Computed values

ωB97M(2) with measured sublimation enthalpies and rev-vdW-DF2's formation energy of the solid run on reaction Co(acac)3(g) + SiH3N(CH3)2(g) → CoSi(s) + 2 CH2CCHCCH(g) + HCN(g) + 6 CO(g) + 21/2 H2(g), acac: acetylacetonate (remark: the same calculation in ωB97M-V missed its lab check) finished: reaction enthalpy at 298 K = 15.83 eV
ωB97M(2) with measured sublimation enthalpies and rev-vdW-DF2's formation energy of the solid run on reaction Ni(acac)2(g) + 2 SiH2I2(g) → NiSi2(s) + 3 C2H2(g) + 4 CO(g) + 4 H2(g) + 4 HI(g), acac: acetylacetonate (remark: the same calculation in ωB97M-V missed its lab check) finished: reaction enthalpy at 298 K = 12.10 eV
CCSD(T) with measured sublimation enthalpies run on reaction Mo((CH3)3CN)2Cl2(g) + 3 H2(g) → Mo(s) + 2 CH3CN(g) + 4 CH4(g) + 2 HCl(g) finished: reaction enthalpy at 298 K = 0.24 eV
ωB97M-V with measured sublimation enthalpies and rev-vdW-DF2's formation energy of the solid run on the reaction Nb(CH3)3Cl2(g) + 37/4 SiH2Cl2(g) → NbSi2(s) + 17/4 SiCl4(g) + 3 SiH3CH3(g) + 3 H2(g) + 7/2 HCl(g) (remark: this method missed its lab check) finished: reaction enthalpy at 298 K = -2.22 eV
CCSD(T) with measured sublimation enthalpies and rev-vdW-DF2's formation energy of the solid run on reaction Ru(CO)5(g) + 2 [Al(CH3)2Cl]2(g) → RuAl2(s) + 2 Al(CH3)Cl2(g) + 5 CO(g) + 6 CH3(g) finished: reaction enthalpy at 298 K = 12.92 eV
ωB97M(2) with measured sublimation enthalpies and rev-vdW-DF2's formation energy of the solid run on reaction 2 RuH2(PF3)4(g) + 3 SiH4(g) → Ru2Si3(s) + 8 PF3(g) + 8 H2(g) (remark: the same calculation in ωB97M-V missed its lab check) finished: reaction enthalpy at 298 K = 1.57 eV
ωB97M-V with measured sublimation enthalpies and rev-vdW-DF2's formation energy of the solid run on reaction RhH(PF3)4(g) + 2 SiH2I2(g) → RhSi(s) + SiI4(g) + 4 PF3(g) + 5/2 H2(g) (remark: this method missed its lab check) finished: reaction enthalpy at 298 K = -0.21 eV
ωB97M(2) with measured sublimation enthalpies run on reaction Ru(acac)3(g) + 9 (CH3)2NNH2(g) → Ru(s) + 9 CH3NCH2(g) + 9 HCN(g) + 6 CO(g) + 39/2 H2(g), acac: acetylacetonate (remark: the same calculation in ωB97M-V missed its lab check) finished: reaction enthalpy at 298 K = 17.48 eV
ωB97M-V with measured sublimation enthalpies run on reaction Co(tmeda)Cl2(g) + 1/2 SiH2I2(g) → Co(s) + tmeda(g) + 1/2 SiCl2(g) + 1/2 I2(g) + HCl(g), tmeda: tetramethylethylenediamine (remark: this method missed its lab check) finished: reaction enthalpy at 298 K = 1.97 eV
ωB97M(2) with measured sublimation enthalpies run on net process consuming one Rh(CH2CHCH2)3(g) and 15/2 HCHO(g) and producing 9/2 C2H4(g), 15/2 CO(g) and 6 H2(g) per atom of solid Rh deposited (remark: the same calculation in ωB97M-V missed its lab check) finished: reaction enthalpy at 298 K = 0.18 eV
CCSD(T) with measured sublimation enthalpies run on reaction Ir(CH2CHCH2)3(g) + 3/2 H2(g) → Ir(s) + 9/2 C2H4(g) finished: reaction enthalpy at 298 K = 0.03 eV
CCSD(T) with measured sublimation enthalpies and rev-vdW-DF2's formation energy of the solid run on the reaction TiCl4(g) + 7/6 Al(CH3)3(g) → TiAl(s) + 1/6 AlCl3(g) + 7/2 CH3Cl(g) finished: reaction enthalpy at 298 K = 3.94 eV
ωB97M(2) with measured sublimation enthalpies and rev-vdW-DF2's formation energy of the solid run on reaction 8 Al(CH3CH(CH2)CH3)3(g) + Ta(CH3)3Cl2(g) → Al3Ta(s) + 3 Al(CH3CH(CH2)CH3)2(CH3)(g) + 2 Al(CH3CH(CH2)CH3)2Cl(g) + 14 CH3C(CH2)CH3(g) + 7 H2(g) (remark: the same calculation in ωB97M-V missed its lab check) finished: reaction enthalpy at 298 K = 6.88 eV
ωB97M-V with measured sublimation enthalpies and rev-vdW-DF2's formation energy of the solid run on reaction 3 Ir(C2H4)2Cp(g) + 10 SiH2I2(g) → Ir3Si5(s) + 3 CpH(g) + 5 SiI4(g) + 6 C2H4(g) + 17/2 H2(g) (remark: this method missed its lab check) finished: reaction enthalpy at 298 K = -5.08 eV
ωB97M(2) with measured sublimation enthalpies and rev-vdW-DF2's formation energy of the solid run on reaction CoCp2(g) + AlH(CH3)2(g) → CoAl(s) + 4 CH3CCH(g) + 1/2 H2(g) (remark: the same calculation in ωB97M-V missed its lab check) finished: reaction enthalpy at 298 K = 4.77 eV
ωB97M-V with measured sublimation enthalpies and rev-vdW-DF2's formation energy of the solid run on reaction Co(CO)3(NO)(g) + 6 SiH2Cl2(g) → CoSi2(s) + 4 SiHCl3(g) + 3 CO(g) + 4 H2(g) + NO(g) (remark: this method missed its lab check) finished: reaction enthalpy at 298 K = -1.38 eV
ωB97M(2) with measured sublimation enthalpies and rev-vdW-DF2's formation energy of the solid run on reaction Pt(acac)2(g) + SiH4(g) → PtSi(s) + 2 CH3C(O)CHCCH2(g) + H2(g) + 2 H2O(g), acac: acetylacetonate (remark: the same calculation in ωB97M-V missed its lab check) finished: reaction enthalpy at 298 K = 0.53 eV
ωB97M(2) with measured sublimation enthalpies and rev-vdW-DF2's formation energy of the solid run on reaction TaCp(CO)4(g) + 2 SiH4(g) → TaSi2(s) + 5/3 CH3CHCH2(g) + 4 CO(g) + 3/2 H2(g) (remark: the same calculation in ωB97M-V missed its lab check) finished: reaction enthalpy at 298 K = 0.10 eV
ωB97M(2) with measured sublimation enthalpies and rev-vdW-DF2's formation energy of the solid run on the reaction 3 Al(CH3CH(CH2)CH3)3(g) + Ti(N(CH3)2)3Cp(g) → Al3Ti(s) + 9 CH3C(CH2)CH3(g) + 3 CH3NCH2(g) + 5/2 C2H4(g) + 7/2 H2(g) (remark: the same calculation in ωB97M-V missed its lab check) finished: reaction enthalpy at 298 K = 9.95 eV
ωB97M(2) with measured sublimation enthalpies and rev-vdW-DF2's formation energy of the solid run on the reaction MoH2Cp2(g) + 2 SiCl4(g) + 4 H2(g) → MoSi2(s) + 2 CpH(g) + 8 HCl(g) (remark: the same calculation in ωB97M-V missed its lab check) finished: reaction enthalpy at 298 K = 4.75 eV
ωB97M(2) with measured sublimation enthalpies and rev-vdW-DF2's formation energy of the solid run on reaction Ni(CH2CHCH2)Cp(g) + 5 Al(CH3)3(g) → NiAl3(s) + 2 AlCp(g) + 13/2 C2H2(g) + 16 H2(g) (remark: the same calculation in ωB97M-V missed its lab check) finished: reaction enthalpy at 298 K = 20.63 eV
CCSD(T) with measured sublimation enthalpies and rev-vdW-DF2's formation energy of the solid run on reaction AlH3(N(CH3)3)(g) + 1/2 [RhCl3]2(g) → RhAl(s) + N(CH3)3(g) + 3 HCl(g) finished: reaction enthalpy at 298 K = -4.52 eV
CCSD(T) with measured sublimation enthalpies and rev-vdW-DF2's formation energy of the solid run on reaction Ti(N(CH3)2)2Cl2(g) + 3/2 Si2H6(g) → TiSi2(s) + 2 CH3NCH2(g) + SiCl2(g) + 11/2 H2(g) finished: reaction enthalpy at 298 K = 3.11 eV
ωB97M(2) with measured sublimation enthalpies and rev-vdW-DF2's formation energy of the solid run on reaction Ni(CH2CHCH2)Cp(g) + SiH2I2(g) → NiSi(s) + 8/5 CpH(g) + 1/5 H2(g) + 2 HI(g) (remark: the same calculation in ωB97M-V missed its lab check) finished: reaction enthalpy at 298 K = 1.20 eV